Computed values

| Formula | Symmetry | Functional | Electronic density of states near the Fermi level (within about 0.2 eV) [states/eV per atom] | Spin polarization near the Fermi level [%] | Maximum site-projected spin moment [μ_B] |
|---|---|---|---|---|---|
| FeCo4 | R-3m | LDA | 1.260 | -54.86 | 2.275 |